Simulation summary

Compound & Space group & Functional & Volume [Å³/atom] \\
\hline
Zr4S7Se & R3m & PBE & 24.3 \\